Computed values

1. a-InGaZnO (In:Ga:Zn = 5:1:3), O atom (bonded to 1 In, 1 Ga and 2 Zn; 2.51 Å from the defect) at an O vacancy holding one H (charge -1; as H on metal; the missing O was bonded to 1 In, 1 Ga and 1 Zn; nearest metals Zn at 1.5 Å, In at 2.1 Å, Ga at 2.5 Å, Zn at 3.3 Å and Zn at 3.4 Å): LAK on r²SCAN geometries (remark: such values missed their lab check; a learned potential made the glass; it may ionize in a larger cell; metals trap two of the electrons, and in HSE06 such forms are almost never as stable as charge +1; the sign means little, as η is near 1) electric quadrupole coupling constant C_Q of the O-17 nucleus 1.52 MHz
2. the product complex of the gas-phase silylation Cu(hfac)(cod) + SiH4 → Cu(SiH3)(cod) + Hhfac, singlet; Hhfac: hexafluoroacetylacetone (enol), cod: 1,5-cyclooctadiene, hfac: hexafluoroacetylacetonate: PW6B95-D3(BJ)//ωB97X-D3(BJ) (remark: not checked against measurements) ΔH_298 with respect to the isolated reactants 94.2 kJ mol⁻¹